{"compound": "low-density a-InGaZnO4 model with ρ = 4.75 g·cm⁻³", "system": "O atom (neighbours Zn at 2.01 Å (which has 3 O), Ga at 2.03 Å (3 O), In at 2.16 Å (5 O), In at 2.40 Å (6 O); 2.63 Å from the defect) at an O vacancy holding one H (charge -1; as H on metal; the missing O was bonded to 2 Ga and 1 Zn; nearest metals Zn at 1.7 Å, Ga at 1.7 Å, Ga at 2.9 Å, Ga at 3.5 Å and In at 3.8 Å)", "method": "LAK on r2SCAN geometries", "remark": "such values missed their lab check; a learned potential made the glass; metals trap two of the electrons, and in HSE06 such forms are almost never as stable as charge +1", "quadrupole coupling C_Q of ¹⁷O [MHz]": 2.31, "field-gradient asymmetry η": 0.10}